Rh self-diffusion along the coincidence interface of Rh(111) with Si-terminated 3C-SiC(111), commensurate 4:3 interface supercell, rotated 30°, SiC strained 0.7%/0.7%
functional: r²SCAN
remark: this method missed its lab check; an idealized interface; metastable, as the host can rebuild around the defect; may depend on the cell's width
activation energy for Rh self-interstitial migration along [-101]: 1.60 eV
activation energy for Rh self-interstitial migration along [1-21]: 1.60 eV